r2SCAN meta-GGA run on tetragonal Sr2Ga7Si (P-4m2) finished: abs. cross section per particle volume (small sphere in water, 400–700 nm) = 11 μm²/μm³, abs. cross section per particle volume (small sphere in water, 700–1350 nm) = 3.8 μm²/μm³
r2SCAN meta-GGA run on hexagonal YbAuSb (P6_3mc) finished: abs. cross section per particle volume (small sphere in water, 400–700 nm) = 8.1 μm²/μm³, abs. cross section per particle volume (small sphere in water, 700–1350 nm) = 4.3 μm²/μm³
r2SCAN meta-GGA run on orthorhombic CuPSe2 (Pnma) finished: abs. cross section per particle volume (small sphere in water, 400–700 nm) = 11 μm²/μm³, abs. cross section per particle volume (small sphere in water, 700–1350 nm) = 5.7 μm²/μm³
r2SCAN meta-GGA run on orthorhombic Mg6PtCu5 (Cmmm) finished: abs. cross section per particle volume (small sphere in water, 400–700 nm) = 16 μm²/μm³, abs. cross section per particle volume (small sphere in water, 700–1350 nm) = 2.4 μm²/μm³
r2SCAN meta-GGA run on orthorhombic In3Ga2Sn3 (Immm) finished: abs. cross section per particle volume (small sphere in water, 400–700 nm) = 3.6 μm²/μm³, abs. cross section per particle volume (small sphere in water, 700–1350 nm) = 1.1 μm²/μm³
r2SCAN meta-GGA run on WMoNi2P4 (P-6m2) finished: abs. cross section per particle volume (small sphere in water, 400–700 nm) = 10 μm²/μm³, abs. cross section per particle volume (small sphere in water, 700–1350 nm) = 5.3 μm²/μm³
r2SCAN+rVV10 run on C16H8Br4I3S12 (P-1) finished: abs. cross section per particle volume (small sphere in water, 400–700 nm) = 5.3 μm²/μm³, abs. cross section per particle volume (small sphere in water, 700–1350 nm) = 2.0 μm²/μm³
r2SCAN meta-GGA run on hexagonal YNi3Si2 (P6_3/mmc) finished: abs. cross section per particle volume (small sphere in water, 400–700 nm) = 24 μm²/μm³, abs. cross section per particle volume (small sphere in water, 700–1350 nm) = 5.6 μm²/μm³
r2SCAN meta-GGA run on tetragonal La2CuCdAs2O2 (P-4m2) finished: abs. cross section per particle volume (small sphere in water, 400–700 nm) = 2.4 μm²/μm³, abs. cross section per particle volume (small sphere in water, 700–1350 nm) = 11 μm²/μm³
r2SCAN meta-GGA run on Sr3Pd2Ag2Ge4 (Immm) finished: abs. cross section per particle volume (small sphere in water, 400–700 nm) = 27 μm²/μm³, abs. cross section per particle volume (small sphere in water, 700–1350 nm) = 11 μm²/μm³
r2SCAN meta-GGA run on hexagonal Sc2O2Te (P6_3/mmc) finished: abs. cross section per particle volume (small sphere in water, 400–700 nm) = 7.5 μm²/μm³, abs. cross section per particle volume (small sphere in water, 700–1350 nm) = 1.5 μm²/μm³
r2SCAN meta-GGA run on monoclinic MgAg2ZnGa2 (P2_1/m) finished: abs. cross section per particle volume (small sphere in water, 400–700 nm) = 9.8 μm²/μm³, abs. cross section per particle volume (small sphere in water, 700–1350 nm) = 3.1 μm²/μm³
r2SCAN meta-GGA run on LaCu4Ag8 (I4/mmm) finished: abs. cross section per particle volume (small sphere in water, 400–700 nm) = 27 μm²/μm³, abs. cross section per particle volume (small sphere in water, 700–1350 nm) = 2.5 μm²/μm³
r2SCAN meta-GGA run on rhombohedral Th2CP (R-3m) finished: abs. cross section per particle volume (small sphere in water, 400–700 nm) = 12 μm²/μm³, abs. cross section per particle volume (small sphere in water, 700–1350 nm) = 12 μm²/μm³
r2SCAN meta-GGA run on monoclinic Ca2Mg3Pd2 (C2/m) finished: abs. cross section per particle volume (small sphere in water, 400–700 nm) = 38 μm²/μm³, abs. cross section per particle volume (small sphere in water, 700–1350 nm) = 3.4 μm²/μm³
r2SCAN meta-GGA run on hexagonal V2AsN (P6_3/mmc) finished: abs. cross section per particle volume (small sphere in water, 400–700 nm) = 14 μm²/μm³, abs. cross section per particle volume (small sphere in water, 700–1350 nm) = 3.5 μm²/μm³
r2SCAN meta-GGA run on tetragonal Y4MgS5 (I4/m) finished: abs. cross section per particle volume (small sphere in water, 400–700 nm) = 54 μm²/μm³, abs. cross section per particle volume (small sphere in water, 700–1350 nm) = 6.5 μm²/μm³
r2SCAN meta-GGA run on orthorhombic La4RuPd3 (Pmm2) finished: abs. cross section per particle volume (small sphere in water, 400–700 nm) = 16 μm²/μm³, abs. cross section per particle volume (small sphere in water, 700–1350 nm) = 5.7 μm²/μm³
r2SCAN meta-GGA run on tetragonal Ni2AuAl2 (P4/mbm) finished: abs. cross section per particle volume (small sphere in water, 400–700 nm) = 13 μm²/μm³, abs. cross section per particle volume (small sphere in water, 700–1350 nm) = 7.3 μm²/μm³
r2SCAN meta-GGA run on tetragonal Pd4Cu3Zn (I4/mmm) finished: abs. cross section per particle volume (small sphere in water, 400–700 nm) = 19 μm²/μm³, abs. cross section per particle volume (small sphere in water, 700–1350 nm) = 5.0 μm²/μm³
r2SCAN+rVV10 run on rhombohedral Y8BiSb3Te4 (R-3m) finished: abs. cross section per particle volume (small sphere in water, 400–700 nm) = 11 μm²/μm³, abs. cross section per particle volume (small sphere in water, 700–1350 nm) = 17 μm²/μm³
r2SCAN meta-GGA run on tetragonal Mn2Ge (I4/mmm) finished: abs. cross section per particle volume (small sphere in water, 400–700 nm) = 16 μm²/μm³, abs. cross section per particle volume (small sphere in water, 700–1350 nm) = 4.8 μm²/μm³
r2SCAN meta-GGA run on MgZrZn4 (P6/mmm) finished: abs. cross section per particle volume (small sphere in water, 400–700 nm) = 13 μm²/μm³, abs. cross section per particle volume (small sphere in water, 700–1350 nm) = 7.5 μm²/μm³
r2SCAN meta-GGA run on monoclinic YMg5Pd6 (P2/m) finished: abs. cross section per particle volume (small sphere in water, 400–700 nm) = 29 μm²/μm³, abs. cross section per particle volume (small sphere in water, 700–1350 nm) = 4.2 μm²/μm³